At the r²SCAN+rVV10 level, Sr2Pd3Bi4 [I4/mmm] shows a mean Bader charge (Sr) of 1.41 e, a mean Bader charge (Pd) of -0.64 e and a mean Bader charge (Bi) of -0.23 e. According to r²SCAN, tetragonal tungsten chromium silicide (WCrSi₂) [P4mm, no. 99] has a mean Bader charge (W) of 0.03 e, a mean Bader charge (Cr) of 0.39 e and a mean Bader charge (Si) of -0.21 e. At the r²SCAN level, cubic Hf-Zr-Co-Ir compound HfZrCoIr [F4̄3m, no. 216] shows a mean Bader charge (Hf) of 1.59 e, a mean Bader charge (Zr) of 1.60 e, a mean Bader charge (Co) of -0.75 e and a mean Bader charge (Ir) of -2.44 e. At the r²SCAN level, cubic Y-Mg-Fe compound Y₁₂MgFe₆ [Im3̄, no. 204] shows a mean Bader charge (Y) of 1.09 e, a mean Bader charge (Mg) of -1.62 e and a mean Bader charge (Fe) of -1.79 e. According to r²SCAN, YbMg2 [P63/mmc] has a mean Bader charge (Yb) of 0.97 e and a mean Bader charge (Mg) of -0.49 e. At the r²SCAN level, rhombohedral radium indium oxide (Ra₃In₄O₉) [R3̄m, no. 166] shows a mean Bader charge (Ra) of 1.59 e, a mean Bader charge (In) of 1.90 e and a mean Bader charge (O) of -1.38 e. At the r²SCAN+rVV10 level, monoclinic platinum iridium telluride (Pt₃IrTe₈) [C2/m, no. 12] shows a mean Bader charge (Pt) of -0.46 e, a mean Bader charge (Ir) of -0.39 e and a mean Bader charge (Te) of 0.22 e. According to r²SCAN+rVV10, trigonal rubidium silver palladium bromide (Rb₃Ag₂PdBr₉) [P3̄m1, no. 164] has a mean Bader charge (Rb) of 0.87 e, a mean Bader charge (Ag) of 0.62 e, a mean Bader charge (Pd) of 0.62 e and a mean Bader charge (Br) of -0.50 e. According to r²SCAN, orthorhombic radium strontium tin oxide (RaSr₃Sn₄O₁₂) [Amm2, no. 38] has a mean Bader charge (Ra) of 1.60 e, a mean Bader charge (Sr) of 1.64 e, a mean Bader charge (Sn) of 2.58 e and a mean Bader charge (O) of -1.40 e. At the r²SCAN+rVV10 level, monoclinic rubidium bismuth neptunium telluride (Rb₃BiNp₂Te₆) [C2/m, no. 12] shows a mean Bader charge (Rb) of 0.78 e, a mean Bader charge (Bi) of 0.92 e, a mean Bader charge (Np) of 1.69 e and a mean Bader charge (Te) of -1.10 e. According to r²SCAN, Li3PaHf2Se6 [C2/m] has a mean Bader charge (Li) of 0.91 e, a mean Bader charge (Pa) of 1.89 e, a mean Bader charge (Hf) of 1.79 e and a mean Bader charge (Se) of -1.36 e. At the r²SCAN level, monoclinic Sr-Pd-In compound Sr₃Pd₄In₂ [C2/m, no. 12] shows a mean Bader charge (Sr) of 1.35 e, a mean Bader charge (Pd) of -1.01 e and a mean Bader charge (In) of -0.02 e. According to r²SCAN+U, rhombohedral potassium lithium cerium bromide (KLi₂CeBr₆) [R3, no. 146] has a mean Bader charge (K) of 0.86 e, a mean Bader charge (Li) of 0.92 e, a mean Bader charge (Ce) of 2.01 e and a mean Bader charge (Br) of -0.78 e. At the r²SCAN level, monoclinic La-Sn compound La₇Sn₃ [C2/m, no. 12] shows a mean Bader charge (La) of 0.78 e and a mean Bader charge (Sn) of -1.82 e. According to r²SCAN, tetragonal Mo-Ni-Ru compound MoNiRu₂ [P4/mmm, no. 123] has a mean Bader charge (Mo) of 0.85 e, a mean Bader charge (Ni) of -0.20 e and a mean Bader charge (Ru) of -0.33 e. According to r²SCAN+rVV10, monoclinic C₁₇H₁₇ClIN₃O [Cc, no. 9] has a mean Bader charge (C) of 0.13 e, a mean Bader charge (H) of 0.09 e, a mean Bader charge (O) of -1.16 e, a mean Bader charge (N) of -0.55 e, a mean Bader charge (I) of -0.75 e and a mean Bader charge (Cl) of -0.25 e. According to r²SCAN, tetragonal Co-Pt compound Co₂Pt [I4/mmm, no. 139] has a mean Bader charge (Co) of 0.27 e and a mean Bader charge (Pt) of -0.54 e. At the r²SCAN level, orthorhombic barium ruthenium iridium oxide (Ba₄RuIr₂O₁₀) [Cmc2₁, no. 36] shows a mean Bader charge (Ba) of 1.61 e, a mean Bader charge (Ru) of 1.87 e, a mean Bader charge (Ir) of 1.57 e and a mean Bader charge (O) of -1.14 e. According to r²SCAN, cubic sodium barium bismuth oxide (NaBa₄Bi₃O₁₂) [Im3̄m, no. 229] has a mean Bader charge (Na) of 0.88 e, a mean Bader charge (Ba) of 1.62 e, a mean Bader charge (Bi) of 2.58 e and a mean Bader charge (O) of -1.26 e. According to r²SCAN+rVV10, CsCdInBr4 [P21/m] has a mean Bader charge (Cs) of 0.86 e, a mean Bader charge (Cd) of 1.00 e, a mean Bader charge (In) of 0.71 e and a mean Bader charge (Br) of -0.64 e. At the r²SCAN level, tetragonal barium indium germanide (BaIn₂Ge₂) [I4/mmm, no. 139] shows a mean Bader charge (Ba) of 1.31 e, a mean Bader charge (In) of 0.03 e and a mean Bader charge (Ge) of -0.68 e. According to r²SCAN, Sc2Ni15Ir2 [R-3m] has a mean Bader charge (Sc) of 1.70 e, a mean Bader charge (Ni) of -0.15 e and a mean Bader charge (Ir) of -0.60 e. According to r²SCAN, hexagonal Y-Pt-Al compound Y₁₀PtAl₃ [P6₃/mmc, no. 194] has a mean Bader charge (Y) of 1.03 e, a mean Bader charge (Pt) of -3.15 e and a mean Bader charge (Al) of -2.11 e. According to r²SCAN, cubic Ba-Au-Al compound BaAuAl [P2₁3, no. 198] has a mean Bader charge (Ba) of 1.24 e, a mean Bader charge (Au) of -2.44 e and a mean Bader charge (Al) of 1.20 e.